Calculations on copper zinc fluoride (CuZnF₄) in Cmmm, #65 with r2SCAN yield a theoretical minimum direct energy gap of 0.70 eV.
Calculations on Cs1 Ge1 Hg1 Se3 in C2/m, #12 with r2SCAN+rVV10 shifted to the HSE06 gap yield a theoretical E_onset − Eg of 0.34 eV, a lowest photon energy with direct absorption coefficient α_dir ≥ 10 μm⁻¹ of 3.01 eV, a direct-transition absorption coefficient α(589 nm) of 0.00 per μm and a η_max of an ideal 0.5 μm thick solar cell (direct transitions only) of 11.2 %.